DFT results

Calculations on the $\mathrm{Ag_{Zn}}$–$\mathrm{N_{O}}$ center in B4 zinc monoxide (charge +3, spin 1/2, about Cs symmetry, nucleus: Ag with 2 O at 2.00 Å and 1 N at 2.04 Å, part of the defect, 2.04 Å from the atom with the most spin) with r2SCAN on HSE06 geometries (remark: transition-metal guests' couplings missed their lab check; the orbital term is left out, and may be large) yield an isotropic ¹⁰⁷Ag hyperfine coupling a of 13.7 MHz and an axial ¹⁰⁷Ag hyperfine coupling b (A∥ = a + 2b) of 2.54 MHz.
With DD-PBE0 on HSE06 geometries, we obtain for $\mathrm{Ag_{Ga}}$ in β-gallium sesquioxide in #12 (charge -1, spin 1/2, on the Ga site with 6 O at a mean 2.00 Å, about C1 symmetry, nucleus: Ag with 6 O at 2.08 to 2.41 Å, part of the defect and with the most spin) (remark: transition-metal guests' couplings missed their lab check; the orbital term is left out, and may be large) an isotropic ¹⁰⁷Ag hyperfine coupling a of 113 MHz and an axial ¹⁰⁷Ag hyperfine coupling b (A∥ = a + 2b) of 36.8 MHz.